Ti3VC3 (Cmcm) | DFT-PBEsol | elastic Debye temperature 779.0 K
Li2AlGaSe4 (Pc) | PET-OMat-S (machine-learned potential) | elastic Debye temperature 258.6 K
YIr3AlB (P6_3/mmc) | BEEF-vdW | elastic Debye temperature 365.2 K
TiNb2Cu (P4mm) | DFT-PBEsol | elastic Debye temperature 340.4 K
Ba3SrSe3Te (Immm) | DFT-HSE06 | elastic Debye temperature 212.2 K
In3As2Sb (Cmc2_1) | MACE-MPA-0 (machine-learned potential) | elastic Debye temperature 200.0 K
Pd5Ag3 (Cmmm) | DFT-r2SCAN | elastic Debye temperature 263.5 K
CsClF2 (C2/m) | DFT-PBEsol | elastic Debye temperature 109.8 K
Ti6RuCu5 (Cmm2) | DFT-PBEsol | elastic Debye temperature 415.7 K
AuCu2Zn (F222) | DFT-PBEsol | elastic Debye temperature 259.3 K
La6PtZn5 (Cmmm) | DFT-PBEsol | elastic Debye temperature 199.5 K
B3AlNAs3 (Amm2) | DFT-PBEsol | elastic Debye temperature 646.6 K
Y8Zn2In (C2/m) | DFT-PBEsol | elastic Debye temperature 257.8 K
open-framework Si (Si24) | DFT-PBEsol | elastic Debye temperature 551.2 K; vs measured: Si (Fd-3m): Debye temperature 645 K (single crystal, 280 K)
TiPt5 (Cmmm) | DFT-PBEsol | elastic Debye temperature 319.0 K
Zr2NbPd (P4/mmm) | DFT-PBEsol | elastic Debye temperature 288.0 K